Simulation summary

Compound & Case & Theory & Result \\
\hline
monoclinic HfO$_{2}$ & substitutional W on the Hf site neighboring substitutional Ba on the Hf site, charge -2, spin 1, about C1 symmetry, nucleus: Hf with 7 O at 1.93 to 2.48 Å, 3.53 Å from the atom with the most spin & HSE06 & spin-up minus spin-down electron count in the atom's Voronoi cell 0.018 electrons; spin-up minus spin-down p occupation in the atom's PAW sphere 0.001 electrons; integrated d spin density inside the atomic PAW sphere 0.017 electrons \\
4H-SiC & substitutional Re on the Si site, 4H polytype, charge +1, spin 1, on the quasi-cubic site of Si, about C3v symmetry, nucleus: Si with 4 C at 1.88 to 1.90 Å, 3.16 Å from the atom with the most spin, mean of 9 alike & HSE06 & spin-up minus spin-down electron count in the atom's Voronoi cell 0.023 electrons; l = 0 projected spin population in the atom's PAW sphere 0.005 electrons; spin-up minus spin-down p occupation in the atom's PAW sphere 0.012 electrons; integrated d spin density inside the atomic PAW sphere 0.001 electrons \\